PBE0-D3(BJ) predicts that the gas-phase reaction Ni(acac)2 → Ni(acac) + acac (acac: acetylacetonato) (remark: a ground state's spin is unsure) has a Ni-O bond distance to the departing ligand in the reactant complex of 1.856 Å, a total Wiberg-Mayer bond order to the leaving ligand of 0.74, a QTAIM charge of the leaving ligand in the reactant of -0.59 e and a non-ZPE-corrected dissociation energy to fragments in their unrelaxed geometries of 451 kJ/mol.